Simulation summary

When FeTl2Cl2F2 (C2/m, monoclinic) is calculated with r2SCAN+U+rVV10, the in-plane effective electron mass m*_e,∥ is 0.40 m₀, the electron density-of-states effective mass is 0.68 m₀, the effective conduction band density of states (300 K) is 1.4e+19 cm^-3, the E(next same-spin CB) − E(lowest CB) is 0.63 eV, the m_h* is 27 m₀ and the hole mass m_h along the layers is 18 m₀.
We ran r2SCAN+rVV10 on NaGeVS3 (P2_1/m, monoclinic) and found that its in-plane effective electron mass m*_e,∥ is 5.7 m₀, its electron density-of-states effective mass is 5.7 m₀, its effective conduction band density of states (300 K) is 3.4e+20 cm^-3, its E(next same-spin CB) − E(lowest CB) is 0.00 eV, its energy distance to the bottom of the conduction band of opposite spin is 0.54 eV and its m_h* is 0.87 m₀.
When VSnInF6 (P1, triclinic) is calculated with r2SCAN+U+rVV10, the in-plane effective electron mass m*_e,∥ is 16 m₀, the electron density-of-states effective mass is 15 m₀, the effective conduction band density of states (300 K) is 1.4e+21 cm^-3, the E(next same-spin CB) − E(lowest CB) is 1.05 eV, the energy distance to the bottom of the conduction band of opposite spin is 1.22 eV and the m_h* is 4.3 m₀.
We ran DFT-r2SCAN on PdF2 (P2_1/c, monoclinic) and found that its in-plane effective electron mass m*_e,∥ is 4.8 m₀, its electron density-of-states effective mass is 9.8 m₀, its effective conduction band density of states (300 K) is 7.7e+20 cm^-3, its energy distance from the lowest conduction band to the next is 0.04 eV, its m_h* is 4.0 m₀ and its hole mass m_h along the layers is 3.8 m₀.
When KTl2NbO4 (Pmn21) is calculated with r2SCAN+rVV10, the in-plane effective electron mass m*_e,∥ is 0.65 m₀, the electron density-of-states effective mass is 1.4 m₀, the effective conduction band density of states (300 K) is 4.1e+19 cm^-3, the energy distance from the lowest conduction band to the next is 0.30 eV, the m_h* is 2.4 m₀ and the hole mass m_h along the layers is 1.6 m₀.
When IrAuF6 (P-1, triclinic) is calculated with DFT-r2SCAN, the in-plane effective electron mass m*_e,∥ is 3.1 m₀, the electron density-of-states effective mass is 5.6 m₀, the effective conduction band density of states (300 K) is 3.3e+20 cm^-3, the E(next same-spin CB) − E(lowest CB) is 0.02 eV, the energy distance to the bottom of the conduction band of opposite spin is 1.87 eV and the m_h* is 3.0 m₀.
We ran r2SCAN+rVV10 on AgCaBr4 (P2_1/c, monoclinic) and found that its in-plane effective electron mass m*_e,∥ is 23 m₀, its electron density-of-states effective mass is 18 m₀, its effective conduction band density of states (300 K) is 1.9e+21 cm^-3, its E(next same-spin CB) − E(lowest CB) is 0.00 eV, its m_h* is 5.6 m₀ and its hole mass m_h along the layers is 4.6 m₀.
We ran r2SCAN+rVV10 on C2H10N2Nd2O16S4 (P-1, triclinic) and found that its in-plane effective electron mass m*_e,∥ is 3.0 m₀, its electron density-of-states effective mass is 4.5 m₀, its effective conduction band density of states (300 K) is 2.4e+20 cm^-3, its energy distance from the lowest conduction band to the next is 0.16 eV, its m_h* is 14 m₀ and its hole mass m_h along the layers is 12 m₀.
When C4H3CuI2N2 (P21/c) is calculated with r2SCAN+rVV10, the in-plane effective electron mass m*_e,∥ is 2.8 m₀, the electron density-of-states effective mass is 6.4 m₀, the effective conduction band density of states (300 K) is 4.1e+20 cm^-3, the energy distance from the lowest conduction band to the next is 0.00 eV, the m_h* is 4.8 m₀ and the hole mass m_h along the layers is 4.6 m₀.
We ran r2SCAN+rVV10 on SiAs2 (Pnma) and found that its in-plane effective electron mass m*_e,∥ is 0.25 m₀, its electron density-of-states effective mass is 1.3 m₀, its effective conduction band density of states (300 K) is 3.5e+19 cm^-3, its energy distance from the lowest conduction band to the next is 0.00 eV, its m_h* is 0.40 m₀ and its hole mass m_h along the layers is 1.4 m₀.
When C4H6CdN8S2 (P2_1/c, monoclinic) is calculated with r2SCAN+rVV10, the in-plane effective electron mass m*_e,∥ is 4.2 m₀, the electron density-of-states effective mass is 7.8 m₀, the effective conduction band density of states (300 K) is 5.4e+20 cm^-3, the energy distance from the lowest conduction band to the next is 0.00 eV, the m_h* is 1.8 m₀ and the hole mass m_h along the layers is 1.2 m₀.
When Nb2AsS10 (P2_12_12, orthorhombic) is calculated with r2SCAN+rVV10, the in-plane effective electron mass m*_e,∥ is 1.1 m₀, the electron density-of-states effective mass is 1.1 m₀, the effective conduction band density of states (300 K) is 2.8e+19 cm^-3, the energy distance from the lowest conduction band to the next is 0.00 eV, the m_h* is 3.0 m₀ and the hole mass m_h along the layers is 2.1 m₀.
We ran r2SCAN+rVV10 on LiAuBr4 (P21/c) and found that its in-plane effective electron mass m*_e,∥ is 1.2 m₀, its electron density-of-states effective mass is 1.3 m₀, its effective conduction band density of states (300 K) is 3.9e+19 cm^-3, its energy distance from the lowest conduction band to the next is 0.51 eV, its m_h* is 1.5 m₀ and its hole mass m_h along the layers is 1.2 m₀.
We ran r2SCAN+U+rVV10 on VO3H2 (C2/c, monoclinic) and found that its in-plane effective electron mass m*_e,∥ is 0.99 m₀, its electron density-of-states effective mass is 1.1 m₀, its effective conduction band density of states (300 K) is 2.7e+19 cm^-3, its E(next same-spin CB) − E(lowest CB) is 0.33 eV, its energy distance to the bottom of the conduction band of opposite spin is 0.81 eV and its m_h* is 8.6 m₀.
When C6H5AgN2S (P212121) is calculated with r2SCAN+rVV10, the in-plane effective electron mass m*_e,∥ is 13 m₀, the electron density-of-states effective mass is 9.7 m₀, the effective conduction band density of states (300 K) is 7.6e+20 cm^-3, the energy distance from the lowest conduction band to the next is 0.00 eV, the m_h* is 1.6 m₀ and the hole mass m_h along the layers is 1.1 m₀.
When ZnTeI (C2/m, monoclinic) is calculated with r2SCAN+rVV10, the in-plane effective electron mass m*_e,∥ is 0.55 m₀, the electron density-of-states effective mass is 0.73 m₀, the effective conduction band density of states (300 K) is 1.6e+19 cm^-3, the energy distance from the lowest conduction band to the next is 1.03 eV, the m_h* is 0.50 m₀ and the hole mass m_h along the layers is 0.37 m₀.